Computed values

r2SCAN run on ScRuPtZn [Pmmm, #47] finished: intraband plasma frequency = 4.83 eV, root-mean-square Fermi velocity = 5.91 ×10⁵ m/s, figure of merit ρ0λ = 13.1 ×10⁻¹⁶ Ω m², lowest plasma frequency ωp = 3.95 eV, ħω_p (max) = 5.29 eV, best-axis ρλ = 10.5 ×10⁻¹⁶ Ω m²
r2SCAN run on Pt2AuB2 [I4/mmm, #139] finished: intraband plasma frequency = 6.01 eV, root-mean-square Fermi velocity = 8.99 ×10⁵ m/s, figure of merit ρ0λ = 12.8 ×10⁻¹⁶ Ω m², lowest plasma frequency ωp = 4.04 eV, ħω_p (max) = 6.78 eV, best-axis ρλ = 10.2 ×10⁻¹⁶ Ω m²
r2SCAN run on La2Ag3InAl4 [P-4m2, #115] finished: intraband plasma frequency = 4.47 eV, root-mean-square Fermi velocity = 6.55 ×10⁵ m/s, figure of merit ρ0λ = 16.9 ×10⁻¹⁶ Ω m², lowest plasma frequency ωp = 3.40 eV, ħω_p (max) = 4.92 eV, best-axis ρλ = 14.0 ×10⁻¹⁶ Ω m²
r2SCAN run on Sc6CAs2 [P21/c, #14] finished: intraband plasma frequency = 1.36 eV, root-mean-square Fermi velocity = 1.59 ×10⁵ m/s, figure of merit ρ0λ = 47.1 ×10⁻¹⁶ Ω m², lowest plasma frequency ωp = 1.23 eV, ħω_p (max) = 1.42 eV, best-axis ρλ = 40.6 ×10⁻¹⁶ Ω m²